Calculated properties

MnFe2 (Cmmm, No. 65) by GGA-PBE → magnetic moment 1.73 μB per atom
MnPtSe2S2, sheet by WC → magnetic moment 0.50 μB per atom
Ca2CrReO6 (Fm-3m, No. 225) by GGA-PBE (remark: doubtful) → magnetic moment 0.10 μB per atom
scacchite (MnCl2) (R-3m) by DFT-LDA (remark: not the ground state) → magnetic moment 1.67 μB per atom